{"compound": "silicon (111) surface, initially bare with a (2×2) adatom and rest-atom structure, with 3.9 × 10¹⁴ H atoms/cm² adsorbed", "system": "removal of one surface atom as SiH(g), cell area 1.53 nm²", "method": "RPBE//r2SCAN+rVV10", "remark": "not checked against measurements; an upper bound", "removal energy at the easiest site found, with any ligands taken from the surface [eV]": 4.45}
{"compound": "am-SiO2 with a surface concentration of 4.1 Si-CH3 moieties per nm²", "system": "C atom (in a molecule with no bond to the surface; bonded to 2 C and 2 Co) of intact adsorbed dicobalt hexacarbonyl tert-butylacetylene, adsorbed at an areal density of 0.69/nm²", "method": "HSE06 ΔSCF on r2SCAN+rVV10 geometries", "remark": "its lab check passed, but had no case like this; one small patch, and a learned potential made the glass", "C 1s core-electron binding energy (CEBE) from the adsorbate-free substrate's vacuum level on a scale anchored to one measured line [eV]": 289.35}
{"compound": "perovskite SrTiO3 with 1 In and 1 Ta both substituting for Ti per 4 formula units", "system": "most stable arrangement identified, P1 cell fully relaxed at 0 GPa", "method": "HSE06 on r2SCAN+rVV10 geometries", "remark": "not checked against measurements", "calculated bandgap energy [eV]": 3.93}
{"compound": "polar orthorhombic (Pca21) ZrO2 with La on 6.25% of the cation sites, Ge on 3.12% of the cation sites and compensating vacancies on 1.56% of the O sites", "system": "stress-free, one quasi-random Zr29La2GeO63 cell, uniform polarization reversal through the tetragonal structure", "method": "PBEsol", "remark": "not checked against measurements", "end-point energy difference of the switching path (final minus initial) at fixed dopant arrangement [meV per formula unit]": 17.0, "Psp (half the switching charge along c) [μC/cm2]": 43.2}
{"compound": "Ti(NH3)F2* → Ti(NH2)F2* + H* on N/Ti-terminated TiN(100)", "method": "rev-vdW-DF2", "remark": "the barrier may be too low, as DFT didn't follow the whole path", "breaking N-H bond distance at the TS [angstrom]": 1.41, "abs(ν_imag) at the TS, rigid slab [cm-1]": 1156, "net charge on the adsorbate at the saddle point (Bader partitioning) [e]": -0.28, "ZPE correction to Ea,fwd [eV]": -0.17}
{"compound": "reaction CH2(SiCl3)2(g) + e⁻ → SiCl3CH2SiCl2⁻(g) + Cl(g)", "system": "parent molecule: bis(trichlorosilyl)methane", "method": "ωB97M-V//ωB97X-D3(BJ)", "remark": "not checked against measurements", "0 K thermochemical limit for the reaction [eV]": 2.02}
{"compound": "the reaction Ni(iPr-dad)2* → Ni(iPr-dad)* + iPr-dad* on Ni/Si-terminated NiSi(111)", "system": "iPr-dad: 1,4-diisopropyl-1,4-diazabutadiene", "method": "r2SCAN+rVV10//rev-vdW-DF2", "remark": "this method puts whole depositions too far uphill; the surface itself rearranges", "ΔEr (each adsorbed species calculated separately) [eV]": -4.84}
{"compound": "reaction cyclo[CCHCHCHCHCH]* → cyclo[CCCHCHCHCH]* + H* on Si-terminated TiSi(210) (axes b < c < a)", "method": "rev-vdW-DF2", "remark": "this method missed its lab check", "reaction barrier measured from the adsorbed reactant [eV]": 0.97}